Simulation summary

crystal & space group & system & theory & remark & surface energy [J/m2] & lab value \\
\hline
SiO2 & Cc & (010) surface, 8.8 Å film & PBE & - & 1.72 & SiO2 (amorphous): mean surface energy 0.259 J/m² (296 K, heat of solution) \\
trigonal AlBN$_2$ (11$\bar{2}$0) surface & P3m1 & d$_{slab}$ = 4.3 Å & MACE-MPA-0 (machine-learned potential) & - & 1.05 & - \\
trigonal In$_2$CS (11$\bar{2}$0) surface & P3m1 & d$_{slab}$ = 3.8 Å & PBEsol & - & 0.70 & - \\
MoPt2-type Pt$_2$V (001) surface & - & d$_{slab}$ = 4.2 Å & PBE & - & 2.25 & - \\
rhombohedral InScO$_3$ (11$\bar{2}$0) surface & R3c & d$_{slab}$ = 10.8 Å & MACE-MPA-0 (machine-learned potential) & - & 1.32 & - \\
tetragonal SnAuCu (001) surface & I4/mmm & d$_{slab}$ = 19.2 Å & SevenNet-l3i5 (machine-learned potential) & - & 0.48 & - \\
orthorhombic VNb (010) surface & Cmmm & d$_{slab}$ = 13.9 Å & SevenNet-l3i5 (machine-learned potential) & - & 1.71 & - \\
tetragonal tungsten phosphide (100) surface & I4$_1$md & d$_{slab}$ = 8.0 Å & PET-OMat-S (machine-learned potential) & - & 2.20 & - \\
tetragonal silver indium sulfide (110) surface & - & d$_{slab}$ = 4.2 Å & PBE & - & 0.28 & - \\
rhombohedral ZnGePAs (11$\bar{2}$0) surface & R3m & d$_{slab}$ = 8.0 Å & WC & doubtful: it includes the strain energy of another functional's geometry & 0.58 & - \\
wurtzite boron phosphide (11$\bar{2}$0) surface & - & d$_{slab}$ = 7.9 Å & r2SCAN & - & 1.75 & - \\
hexagonal NbTaSc$_2$N$_4$ (11$\bar{2}$0) surface & P$\bar{6}$m2 & d$_{slab}$ = 4.6 Å & PET-MAD-S 1.6 (machine-learned potential) & - & 3.09 & - \\
4H hexagonal silver (0001) surface & - & d$_{slab}$ = 11.9 Å & SCC-DFTB (tight binding) & - & 1.07 & Ag (Fm-3m): mean surface energy 1.14 J/m² (crystal-vapor) \\
orthorhombic silver copper sulfide (100) surface & Cmcm & d$_{slab}$ = 5.9 Å & MACE-MPA-0 (machine-learned potential) & - & 0.18 & - \\
trigonal Cd$_3$S$_2$Se (11$\bar{2}$0) surface & P3m1 & d$_{slab}$ = 8.5 Å & PBE & - & 0.30 & - \\
ZrAlC2 & P4/mmm & (110) surface, 9.1 Å film & PBEsol & - & 1.26 & - \\
ZrW2TiC4 & C2/m & (010) surface, 6.2 Å film & PET-OMAD-S (machine-learned potential) & - & 3.18 & - \\
tetragonal Ti$_4$CN (100) surface & I$\bar{4}$m2 & d$_{slab}$ = 8.3 Å & PBEsol & - & 2.03 & - \\
orthorhombic titanium dioxide (010) surface & Pnma & d$_{slab}$ = 7.5 Å & PBE & - & 0.35 & TiO2 (rutile, P42/mnm): mean surface energy 2.2 J/m² (anhydrous surface) \\
zinc-blende copper(I) bromide (110) surface & - & d$_{slab}$ = 11.8 Å & PBEsol & doubtful: the cells may differ in a second way, such as a distortion that only some of them made, so their differences needn't come from the stated change & -0.03 & - \\
orthorhombic Mo$_2$Nb (100) surface & Fmmm & d$_{slab}$ = 7.9 Å & LDA & doubtful: it includes the strain energy of another functional's geometry & 3.54 & - \\
NaCl-type scandium monocarbide (001) surface & - & d$_{slab}$ = 9.3 Å & rVV10 & - & 1.55 & - \\
ilmenite CdTiO3 & R-3 & (10-11) surface, 17.4 Å film & r2SCAN & - & 1.20 & - \\
trigonal Al$_2$PAs (11$\bar{2}$0) surface & P3m1 & d$_{slab}$ = 4.0 Å & PBE & - & 0.60 & - \\
orthorhombic CsNC (010) surface & Amm2 & d$_{slab}$ = 8.6 Å & LDA & doubtful: it includes the strain energy of another functional's geometry & 0.20 & - \\
FeB-type lanthanum monosilicide (001) surface & Pnma & d$_{slab}$ = 5.9 Å & LDA & - & 1.18 & - \\
trigonal TaSi$_3$C$_2$Ge$_2$ (11$\bar{2}$0) surface & P3m1 & d$_{slab}$ = 8.4 Å & MACE-MPA-0 (machine-learned potential) & - & 0.89 & - \\
trigonal Ga$_3$AsSb$_2$ (11$\bar{2}$0) surface & P3m1 & d$_{slab}$ = 4.2 Å & PBE & doubtful: it includes the strain energy of another functional's geometry & 0.37 & - \\
TlSe-type thallium indium disulfide (100) surface & I4/mcm & d$_{slab}$ = 7.7 Å & r2SCAN & - & 0.21 & - \\
CaZn2As2 & P-3m1 & (10-11) surface, 9.7 Å film & PBEsol & doubtful: it includes the strain energy of another functional's geometry & 0.81 & - \\
tetragonal SnCuAg (100) surface & I4/mmm & d$_{slab}$ = 8.2 Å & PBEsol & - & 0.96 & - \\
hcp iron (11$\bar{2}$0) surface & - & d$_{slab}$ = 7.3 Å & EAM (force field) & - & 1.71 & Fe (phase not stated): mean surface energy 1.95 J/m² (crystal-vapor) \\